First-principles data

compound & system & theory & remark & energy change from the bare film (per O added as a peroxide, taking up O2, negative if favorable) [eV] \\
\hline
Pca2_1 Hf0.5Zr0.5O2 (011) slab in vacuum (8 cation layers) & peroxide-forming O adatoms at a coverage of 3 per 37 Å² on each side, polar axis along [001], Hf and Zr on alternating planes & LDA on r2SCAN+rVV10 geometries & not checked against measurements; includes the effect of the field from its faces' net charge; the bare film is only metastable & 0.019 \\